the HCC–Si(NH)–Si–OCH$_{3}$ surface dimer under −1% strain was studied in VASP (PBE, initial state), where its O 1s XPS peak shift equals -0.02 eV and its ΔBE(Si 2p, left atom) equals 0.40 eV.